Computed values

r2SCAN+rVV10 gives orthorhombic AlGe₂As in P222₁ a volume of 23.1 Å³ per atom. r2SCAN+rVV10 gives monoclinic Cu₂CdGeTe₂S₂ in C2 a volume of 23.6 Å³ per atom. r²SCAN gives monoclinic Tl₂WO₆ in P2₁/c a volume of 13.1 Å³ per atom. r2SCAN+rVV10 predicts that Hg3Te2Se in C2 has a volume of 29.4 Å³ per atom.